Computed values

crystal & functional & remark & niobium-carbon distance in the activated complex (bond being broken) [Å] & imaginary frequency of the transition state (magnitude, rigid slab) [cm^-1] & net Bader charge of the adsorbate at the transition state [e] & zero-point vibrational energy correction to the forward reaction barrier [eV] \\
\hline
reaction NbCp(CO)* → Nb(CO)* + (Cp)* on Si-terminated NbSi2(10-12) & rev-vdW-DF2 & the surface itself rearranges; the barrier may be too low, as DFT didn't follow the whole path & 3.36 & 28 & -1.45 & -0.10 \\